Computed values

[harmonic transition-state theory on RPBE//rev-vdW-DF2] cyclo[C(CHCH3)CHCH(O)CHCHCH]* + O* → cyclo[C(CHCH2)CHCH(O)CHCHCH]* + OH* on Mo(111): lg(k_f/s⁻¹) at 200 °C, site-normalised, unit coverages = 5.7, lg(k_f/s⁻¹) at 300 °C, site-normalised, unit coverages = 7.0, lg(k_f/s⁻¹) at 400 °C, site-normalised, unit coverages = 7.8, log10 of the reverse reaction rate per site in s⁻¹ at unit coverages and 300 °C = 7.5